First-principles data

1. theta-TaN (P-6m2, No. 187), point defect Cd_Ta, substitution level 1/18: vdW-DF electronic density of states near the Fermi level (within about 0.4 eV) 0.197 states/eV per atom
2. Ga(010) surface (Cmcm, No. 63), slab thickness = 16.0 Å: PBEsol surface formation energy 0.7 J m-2 [measured: Ga (Cmce): mean surface energy 0.77 J/m² (293 K)]
3. C14 TiCr2(10-10) surface (P6_3/mmc, No. 194), slab thickness = 12.5 Å: PBEsol electronic density of states near the Fermi level (within about 0.2 eV) 1.009 states/eV per atom
4. Ca2YLu3O8 (Cm, No. 8): r2SCAN average nearest-neighbor distance around Lu (CN = 6) 2.249 angstrom, average nearest-neighbor distance around Y (CN = 6) 2.280 angstrom
5. Rb2KOCl (Cmcm, No. 63), point defect Li_i^{×}, vs. pure elements, 30 atoms/cell: LDA (remark: doubtful: it includes the strain energy of another functional's geometry) formation enthalpy -0.3 eV
6. Zr2WCr2Mo (C2/m): TM V/N 17 Å3/atom
7. Ba4Ti3O10 (Fmm2, No. 42), point defect Hf_Ti (site 1 of 2), substitution level 1/6: r2SCAN+D3(BJ)-ATM substitution energy -1.1 eV
8. Co2NiAl4 (R3m), (11-20) surface, 4.1 Å film: AM05 (remark: doubtful: it includes the strain energy of another functional's geometry) surface formation energy 2.1 J m-2
9. CaLa2Te3 (P-3m1, No. 164): PET-OMAD-S (machine-learned potential) (remark: without LO-TO splitting) top zone-centre optical mode 174 1/cm
10. Si5C (P-3m1), neutral C vacancy, 36-atom cell, Si-rich: SevenNet-l3i5 (machine-learned potential) formation enthalpy 0.8 eV
11. MnPt9Sn2 (P4/mmm, No. 123), point defect V_Sn^{×}, vs. pure elements, 24 atoms/cell: r2SCAN formation enthalpy 2.6 eV
12. ScPdP (P31m), neutral Sc-on-Pd antisite, 27-atom cell: r2SCAN electronic density of states near the Fermi level (within about 0.4 eV) 0.380 states/eV per atom
13. AuZn(001) surface (P2_13, No. 198), slab thickness = 10.0 Å: LDA work function Φ 5.0 eV
14. Rh2Pt(100) surface (I4/mmm, No. 139), slab thickness = 9.5 Å: r2SCAN theoretical band gap E_g 0.0 eV
15. Mg2GeSi2O8 (C2/m), (001) surface, 7.6 Å film: optB88-vdW conduction band minimum below the vacuum level 4.7 eV
16. Zr3RuO, (110) film, roughly 9 angstroms thick, using the ordered phase's crystallographic axes, outermost zirconium atoms replaced by tin: LDA theoretical band gap E_g 0.0 eV